formula, symmetry, case, theory, result
Hf3Si, I4/mmm, "(100) surface, 8.2 Å film", WC, DOS within ~0.2 eV of EF 1.180 states/eV per atom
HfPd2P2, P-3m1, "(11-20) surface, 3.9 Å film", DFT (r2SCAN), DOS within ~0.2 eV of EF 0.517 states/eV per atom
ScHfAg, "Pnma, No. 62", "(100) surface, slab thickness = 9.5 Å", DFT (PBEsol), DOS within ~0.2 eV of EF 1.152 states/eV per atom
TiNiCu2, -, "(001) film, about 10 Å thick ({001} on the underlying tetragonal axes)", SOGGA, DOS within ~0.2 eV of EF 0.702 states/eV per atom
La2PtSe, "P63/mmc, No. 194", -, DFT (PBEsol), DOS within ~0.2 eV of EF 0.468 states/eV per atom; G_Hill 28.09 GPa; E_Hill 74.45 GPa; elastic stiffness constant C11 101.1 GPa; elastic stiffness constant C12 46.34 GPa; elastic stiffness constant C13 53.53 GPa
CaHgSn, "P63mc, No. 186", "(11-20) surface, slab thickness = 9.6 Å", DFT (PBEsol), DOS within ~0.2 eV of EF 0.214 states/eV per atom
Ge2SnTe4, "C2/m, No. 12", "(110) surface, slab thickness = 11.6 Å", DFT (PBEsol), DOS within ~0.2 eV of EF 0.274 states/eV per atom
Sr2CoCuP2, P-6m2, -, MS1, DOS within ~0.2 eV of EF 0.570 states/eV per atom; spin polarisation near the Fermi level -67.09 %